First-principles data

## Sc3Zr2 [C2/c]
r2SCAN meta-GGA results
states at the Fermi level per eV per atom of its element (Sc 3d): 1.19
states at the Fermi level per eV per atom of its element (Zr 4d): 1.22

## Ba2PbUS6 [C2/m]
r²SCAN+rVV10 results
distance to the next valence band: 0.52 eV